Calculated properties

- CoGePr (space group P4/nmm): r²SCAN bulk modulus 72 GPa
- Au$_2$K$_3$ (space group Immm): r²SCAN σ$_{abs}$/V for a small spherical nanoparticle in water at λ = 400–700 nm 16 μm²/μm³, σ$_{abs}$/V for a small spherical nanoparticle in water at λ = 700–1350 nm 18 μm²/μm³
- AgGePt$_5$ (space group P4/mmm): r²SCAN average Bader charge of Pt -0.25 e, average Bader charge of Ag 0.36 e, average Bader charge of Ge 0.87 e
- Cr$_3$S$_8$Sn (space group R$\bar{3}$m): r²SCAN average Bader charge of Cr 1.40 e, average Bader charge of Sn 1.65 e, average Bader charge of S -0.73 e